Calculated properties

Q: What does RPBE//r2SCAN+rVV10 give for the ligand transfer Cl* + Ga(CH3)3 → CH3* + GaCl(CH3)2, which hands CH3 to a top Hf atom (originally bonded to 4 O and 3 Cl) on chlorinated monoclinic HfO2(-111), with 9.2 Cl per nm² (1.31 nm² cell) (remark: r2SCAN+rVV10 missed its lab check on barriers; a lower path may exist; includes the strain of a crowded layer; the saddle may be that of another motion)?
A: The activation barrier (from the adsorbed state) is 1.93 eV, the transition-state energy (relative to the separated reactants) is 2.16 eV and the overall barrier (largest rise from any state to a later one, desorption included) is 2.16 eV.